According to r2SCAN+rVV10, a rearranged form of bare C54-TiSi2(001), after adsorbing 0.6 S per nm² (1.57 nm² cell) (remark: a rebuilt layer, which a real surface needn't reach) has an initial mean Bader charge of surface Ti later bonded to 1 added S of 1.26 e, an average Bader charge on surface Ti atoms with 1 added S, after surface modification of 1.31 e, an avg. Ti-Si back bond length, surface before modification, intact bonds, surface Ti with 1 added S of 2.604 Å and a mean bond distance from surface Ti carrying 1 added S to its back-bonded Si neighbours, intact bonds, after modification of 2.609 Å.
According to PBEsol, Dy-doped rutile TiO₂ with 1 Dy replacing Ti and 1 interstitial H per 16 formula units (lowest arrangement found, stress-free, space group P1, the ideal rutile cell's axes a ≤ b) (remark: the same calculation in PBEsol on the r2SCAN+rVV10 structure missed its lab check; the rutile cell can't hold a distortion that may lower it) has an optical dielectric constant along the a axis of 6.79, a high-frequency dielectric constant along b of 6.80 and an ε_∞ (E ∥ c) of 7.97.
At the rev-vdW-DF2 level, Ir(acac)3* ⟶ Ir(acac)2* + acac* over Ir(111) at a precoverage of 3.7 CO nm⁻² (1.61 nm² cell, acac: acetylacetonate) (remark: this method missed its lab check on clean surfaces' barriers; the clean surface was searched harder than the layer; DFT didn't follow the whole path; the clean surface's value is doubtful) shows a change in transition-state energy from the clean surface, with both energies relative to the gas of 0.49 eV.
According to r²SCAN, a Zn atom (bonded to 4 O; 2.74 Å from the defect) at an O vacancy holding two H (charge +2; as one H on metal and a hydroxyl; the missing O was bonded to 2 Ga and 1 Zn; nearest metals Ga at 1.8 Å, Ga at 1.9 Å, Zn at 2.6 Å, Zn at 3.2 Å and Ga at 3.4 Å) in a-In–Ga–Zn–O with cation ratio In:Ga:Zn = 1:3:6 (remark: not checked against measurements; a learned potential made the glass; without the cell's charged background, about 0.2 eV higher per unit of positive charge; with the core hole its sign may differ) has an initial-state Zn 1s binding energy relative to the average for zinc in the defect-free film of 0.01 eV and an initial-state Zn 1s core-level shift (CLS) from the same atom's binding energy in the pristine structure of 0.28 eV.
According to r2SCAN ΔSCF, an O atom (neighbours In at 2.11 Å (which has 6 O), In at 2.21 Å (5 O), In at 2.29 Å (5 O), In at 2.38 Å (4 O); 2.97 Å from the defect) at an O vacancy holding one H (charge -1; as H on metal; the missing O was bonded to 4 In; nearest metals In at 1.9 Å, In at 2.2 Å, In at 2.4 Å, In at 2.4 Å and In at 3.4 Å) in In₂O₃ in the amorphous phase (remark: not checked against measurements; a learned potential made the glass; it may ionize in a larger cell; metals trap two of the electrons, and in HSE06 such forms are almost never as stable as charge +1; includes a lasting rearrangement of the glass; without the cell's charged background, about 0.2 eV higher per unit of positive charge) has a XPS chemical shift ΔE_b of the O 1s level relative to its mean in the defect-free film of -0.25 eV.
At the RPBE ΔSCF on r2SCAN+rVV10 geometries level, a C atom (in C10H24N3W; bonded to N and 3 C; one of 2 alike) of reacted W(NtBu)2(NMe2)2 (split into C10H24N3W (on Mo) and C2H6N (on Mo)) on bare Mo(110) (coverage 0.65 per nm²) (remark: its lab check passed, but had no case like this; other products may be lower) shows a BE(C 1s) relative to the Fermi edge with single-line experimental calibration of 286.11 eV.
At the r2SCAN+rVV10 level, the reaction H(g) + Cl* → HCl(g) (abstraction by a radical) at a surface Sn atom next to Ge on Cl-terminated Ge(001)-(2×1) (2.56 nm² cell) shows a transition-state interatomic distance of the H–Cl bond made in the reaction of 2.11 Å, a TS bond length of the Sn–Cl bond that is cleaved of 2.36 Å and a ν_i(TS), lower bound of 332 1/cm.
At the ωB97X-D3(BJ) level, the gas-phase protolysis Rh(C2H4)2Cp + CH3C(O)OH → Rh(CH3C(O)O)(C2H4)2 + CpH shows an entropy of the singlet transition state relative to the separated reactants at 298 K and 1 bar of -188.3 J/(mol K) and a zero-point vibrational energy contribution to the enthalpy of activation from separated reactants along the singlet path of -10.9 kJ/mol.
According to HSE06, Mg on Hf's site next to Ta on Hf's site in HfO2 (Pca21) (charge -2, spin 1/2, about C1 symmetry) (remark: the electron may be partly the host's own) has a total spin-up minus spin-down population of the Hf atoms of 0.06 electrons, a total spin-up minus spin-down population of the Mg atoms of 0.00 electrons, a total spin-up minus spin-down population of the O atoms of 0.23 electrons and a total spin-up minus spin-down population of the Ta atoms of 0.71 electrons.
At the PBEsol on r2SCAN geometries level, dissolved Li in Ta2C (P-3m1) (rich limits set by the pure elements or spontaneous vacancies, ignoring other compounds) (remark: the same calculation in r2SCAN missed its lab check) shows an activation energy for Ta-vacancy-mediated diffusion at equilibrium under Ta-rich conditions, referenced to the most stable site of 8.27 eV and an equilibrium activation energy for diffusion by the Ta vacancy mechanism, relative to its most stable site (C-rich limit) of 7.27 eV.
According to rev-vdW-DF2, the loss of one H atom from adsorbed SiH₃F to the Co/Si-terminated CoSi₂(110) surface, leaving SiH₂F* and H* (remark: it probably has a faster way to split; a reactant or product has no intact minimum) has a d_TS(Si-H), breaking bond of 1.62 Å, an absolute value of the transition-state imaginary frequency, frozen slab of 292 1/cm and a net Bader charge of the adsorbate at the transition state of -0.16 e.
According to rev-vdW-DF2, the band of the antisymmetric deformation of CH3 bonded to O (2 modes per cell) at the reacting site after the step O-H* + SiMe3(OMe) → O-SiMe2(OMe)* + CH4 on amorphous SiO₂ with a surface OH density of 4.1 nm⁻² (1.5 nm² cell) (remark: not checked against measurements; one small patch, and a learned potential made the glass; the product may have lower forms) has an out-of-plane IR intensity per cell of 4.1 km/mol.